{"compound": "HfPd6Ag", "space_group": "Cmmm", "system": "Cmmm order", "method": "r2SCAN", "calculated bandgap [eV]": 0.0}
{"compound": "Ag2SiSe3", "space_group": "Cc", "system": "at p = 3 GPa", "method": "LDA", "calculated bandgap [eV]": 1.0}
{"compound": "Ti2SnPtS8", "space_group": "P2/m", "system": "under biaxial strain of -1% in the (001) plane", "method": "HSE06+D3(BJ)", "calculated bandgap [eV]": 0.7}
{"compound": "Ag8In2SnPbSb4", "space_group": "Cmmm", "method": "r2SCAN", "calculated bandgap [eV]": 0.0}
{"compound": "Be2F3I", "space_group": "Cm", "system": "uniaxially strained by +1% along [010]", "method": "HSE06+D3", "calculated bandgap [eV]": 6.1}
{"compound": "AgYIn2I6", "space_group": "R3", "system": "using the KYIn2I6 cell parameters", "method": "r2SCANh", "calculated bandgap [eV]": 3.3}
{"compound": "HfZrSn2S8", "space_group": "C2/m", "system": "under biaxial strain of +2.4% in the (001) plane", "method": "HSE06@PBE", "calculated bandgap [eV]": 1.0}
{"compound": "Al4BP5", "space_group": "R3m", "method": "PBEsol", "calculated bandgap [eV]": 1.1}
{"compound": "AgPS", "space_group": "Pnma", "system": "+3% shear strain between [010] and [100]", "method": "TPSS", "calculated bandgap [eV]": 0.2}
{"compound": "LiAlO2", "space_group": "I-42d", "method": "HSE06", "calculated bandgap [eV]": 7.0}
{"compound": "TlCdCrF6", "space_group": "P312", "method": "PBEsol", "calculated bandgap [eV]": 1.9}
{"compound": "BaCaTaNbO6", "space_group": "F-43m", "system": "uniaxially strained by +2% along [001]", "method": "HISS+SOC", "calculated bandgap [eV]": 0.0}